{"formula": "hydroxylated wurtzite-structure ZnO(10-10) slab with 3.0 on-top OH, 3.0 bridging OH and 3.0 H2O per nm²", "case": "reaction O-H* + ZnEt2 → O-ZnEt* + C2H6 (first ligand exchange), A = 1.34 nm² per surface cell", "xc": "r2SCAN+rVV10", "length of the new Zn-O bond in the product [Å]": 2.02}
{"formula": "hydroxylated monoclinic HfO2(-111) with 2.3 terminal OH, 2.3 bridging OH and 2.3 H2O per nm²", "case": "reaction O-H* + ZnEt2 → O-ZnEt* + C2H6 (first ligand exchange), A = 1.31 nm² per surface cell", "xc": "r2SCAN+rVV10", "remark": "other bonds change too", "length of the new Zn-O bond in the product [Å]": 1.87}